Computed values

At the RPBE level, H at a vacancy trap site in elemental iron (Im-3m, no. 229) (ferromagnetically ordered) (remark: not checked against measurements) shows a log10 of the vacancy-to-host-atom ratio at which half of the hydrogen is trapped at 100 °C of -8.2, a log10 of the vacancy-to-host-atom ratio at which half of the hydrogen is trapped at 400 °C of -4.8 and a log10 of the vacancy-to-host-atom ratio at which half of the hydrogen is trapped at 800 °C of -3.3.
According to r2SCAN+rVV10 on rescaled r2SCAN geometries, H bound to the Ru vacancy in ruthenia (P42/mnm, no. 136) (remark: not checked against measurements; run without spin, though r2SCAN would give the crystal moments; it has a very soft mode at the vacancy, so its vibrations are rough) has a log10 of the vacancy-to-host-atom ratio at which half of the hydrogen is trapped at 100 °C of -19.7, a log10 of the vacancy-to-host-atom ratio at which half of the hydrogen is trapped at 400 °C of -11.3 and a log10 of the vacancy-to-host-atom ratio at which half of the hydrogen is trapped at 800 °C of -7.5.
According to r2SCAN+rVV10 on rescaled r2SCAN geometries, H bound to the C vacancy in zirconium(IV) carbide (Fm-3m, no. 225) (remark: not checked against measurements) has a log10 of the vacancy-to-host-atom ratio at which half of the hydrogen is trapped at 100 °C of -24.8, a log10 of the vacancy-to-host-atom ratio at which half of the hydrogen is trapped at 400 °C of -13.7 and a log10 of the vacancy-to-host-atom ratio at which half of the hydrogen is trapped at 800 °C of -8.6.
At the PBEsol on rescaled r2SCAN geometries level, H bound to the Al vacancy in gold dialuminide (Fm-3m, no. 225) (remark: not checked against measurements) shows a log10 of the vacancy-to-host-atom ratio at which half of the hydrogen is trapped at 100 °C of -10.6, a log10 of the vacancy-to-host-atom ratio at which half of the hydrogen is trapped at 400 °C of -5.9 and a log10 of the vacancy-to-host-atom ratio at which half of the hydrogen is trapped at 800 °C of -3.7.
At the PBEsol on rescaled r2SCAN geometries level, H at a vacancy trap site in wolfram (Im-3m, no. 229) (remark: not checked against measurements; it has a very soft mode at the vacancy, so its vibrations are rough) shows a log10 of the vacancy-to-host-atom ratio at which half of the hydrogen is trapped at 100 °C of -19.1, a log10 of the vacancy-to-host-atom ratio at which half of the hydrogen is trapped at 400 °C of -11.0 and a log10 of the vacancy-to-host-atom ratio at which half of the hydrogen is trapped at 800 °C of -7.4.
At the DFT (r2SCAN) level, H bound to the Mo vacancy in Mo3Al (Pm-3n, no. 223) (remark: not checked against measurements) shows a log10 of the vacancy-to-host-atom ratio at which half of the hydrogen is trapped at 100 °C of -12.2, a log10 of the vacancy-to-host-atom ratio at which half of the hydrogen is trapped at 400 °C of -6.8 and a log10 of the vacancy-to-host-atom ratio at which half of the hydrogen is trapped at 800 °C of -4.3.
According to RPBE on rescaled r2SCAN geometries, H bound to the Ti vacancy in titanium(III) nitride (Fm-3m, no. 225) (remark: not checked against measurements) has a log10 of the vacancy-to-host-atom ratio at which half of the hydrogen is trapped at 100 °C of -24.6, a log10 of the vacancy-to-host-atom ratio at which half of the hydrogen is trapped at 400 °C of -13.9 and a log10 of the vacancy-to-host-atom ratio at which half of the hydrogen is trapped at 800 °C of -8.9.
At the DFT (r2SCAN) level, H bound to the W vacancy in tungsten hemicarbide (P-31m, no. 162) (remark: not checked against measurements) shows a log10 of the vacancy-to-host-atom ratio at which half of the hydrogen is trapped at 100 °C of -9.0, a log10 of the vacancy-to-host-atom ratio at which half of the hydrogen is trapped at 400 °C of -4.9 and a log10 of the vacancy-to-host-atom ratio at which half of the hydrogen is trapped at 800 °C of -3.0.
At the RPBE on rescaled r2SCAN geometries level, H bound to the N vacancy in vanadium(III) nitride (P-6m2, no. 187) (remark: not checked against measurements) shows a log10 of the vacancy-to-host-atom ratio at which half of the hydrogen is trapped at 100 °C of -14.0, a log10 of the vacancy-to-host-atom ratio at which half of the hydrogen is trapped at 400 °C of -8.0 and a log10 of the vacancy-to-host-atom ratio at which half of the hydrogen is trapped at 800 °C of -5.3.
According to RPBE on rescaled r2SCAN geometries, H bound to the C vacancy in vanadium aluminium carbide (P63/mmc, no. 194) (remark: not checked against measurements) has a log10 of the vacancy-to-host-atom ratio at which half of the hydrogen is trapped at 100 °C of -15.8, a log10 of the vacancy-to-host-atom ratio at which half of the hydrogen is trapped at 400 °C of -8.8 and a log10 of the vacancy-to-host-atom ratio at which half of the hydrogen is trapped at 800 °C of -5.6.
According to PBEsol on rescaled r2SCAN geometries, H bound to the N vacancy in TiAlN2 (I41/amd, no. 141) (remark: not checked against measurements) has a log10 of the vacancy-to-host-atom ratio at which half of the hydrogen is trapped at 100 °C of -34.7, a log10 of the vacancy-to-host-atom ratio at which half of the hydrogen is trapped at 400 °C of -19.2 and a log10 of the vacancy-to-host-atom ratio at which half of the hydrogen is trapped at 800 °C of -12.1.
At the RPBE on rescaled r2SCAN geometries level, H bound to the Ni vacancy in trinickel silicide (Pm-3m, no. 221) (remark: not checked against measurements) shows a log10 of the vacancy-to-host-atom ratio at which half of the hydrogen is trapped at 100 °C of -6.5, a log10 of the vacancy-to-host-atom ratio at which half of the hydrogen is trapped at 400 °C of -4.1 and a log10 of the vacancy-to-host-atom ratio at which half of the hydrogen is trapped at 800 °C of -2.9.
At the RPBE on rescaled r2SCAN geometries level, H bound to the Ir vacancy in iridium(IV) oxide (P42/mnm, no. 136) (remark: not checked against measurements) shows a log10 of the vacancy-to-host-atom ratio at which half of the hydrogen is trapped at 100 °C of -22.6, a log10 of the vacancy-to-host-atom ratio at which half of the hydrogen is trapped at 400 °C of -12.8 and a log10 of the vacancy-to-host-atom ratio at which half of the hydrogen is trapped at 800 °C of -8.4.
According to r2SCAN+rVV10 on rescaled r2SCAN geometries, H bound to the Ti vacancy in Ti2AlC (P63/mmc, no. 194) (remark: not checked against measurements; the lone vacancy reconstructs, with one Al atom moved from its own site to a site of Ti) has a log10 of the vacancy-to-host-atom ratio at which half of the hydrogen is trapped at 100 °C of -11.8, a log10 of the vacancy-to-host-atom ratio at which half of the hydrogen is trapped at 400 °C of -6.6 and a log10 of the vacancy-to-host-atom ratio at which half of the hydrogen is trapped at 800 °C of -4.1.